First-principles data

Calculations on an O atom (of a hydroxyl; neighbours Ga at 2.05 Å (which has 6 O), In at 2.26 Å (5 O), In at 2.54 Å (5 O); H at 0.984 Å; 0.98 Å from the defect) at interstitial H (charge +1; as a hydroxyl; nearest metals Ga at 2.4 Å, In at 2.6 Å, Zn at 2.6 Å, Ga at 2.8 Å and In at 3.1 Å) in amorphous mixed oxide of indium, gallium and zinc in the atomic proportions 3:2:1 with r2SCAN with half a core hole (remark: such values missed their lab check; a learned potential made the glass) yield a defect-induced shift of the same atom's O K-edge onset of 1.78 eV and an O K-edge absorption centroid shift relative to the same atom without the defect of 1.19 eV.
Calculations on an O atom (neighbours Zn at 1.90 Å (which has 3 O), Zn at 1.94 Å (4 O), Zn at 1.98 Å (4 O), Zn at 2.03 Å (4 O); 3.02 Å from the defect) at an O vacancy (charge 0; the missing O was bonded to 1 In and 3 Zn; nearest metals In at 2.1 Å, Zn at 2.2 Å, Zn at 2.5 Å, Zn at 2.7 Å and Zn at 3.1 Å) in amorphous In-Zn oxide (In:Zn = 1:5) with r2SCAN with half a core hole (remark: such values missed their lab check; a learned potential made the glass; it may ionize in a larger cell) yield a defect-induced shift of the same atom's O K-edge onset of -0.32 eV and an O K-edge absorption centroid shift relative to the same atom without the defect of 0.06 eV.
With LAK with a full core hole on r2SCAN geometries, we obtain for an O atom (neighbours Ga at 1.86 Å (which has 3 O), In at 2.12 Å (5 O), In at 2.19 Å (5 O); 3.13 Å from the defect) at an O vacancy (charge 0; the missing O was bonded to 1 In, 1 Ga and 2 Zn; nearest metals Ga at 1.5 Å, In at 1.9 Å, Zn at 2.4 Å, Zn at 2.5 Å and Zn at 3.6 Å) in low-density a-InGaZnO4 (ρ = 5.24 g/cm³) (remark: such values missed their lab check; a learned potential made the glass) a defect-induced shift of the same atom's O K-edge onset of -0.58 eV and an O K-edge absorption centroid shift relative to the same atom without the defect of -0.08 eV.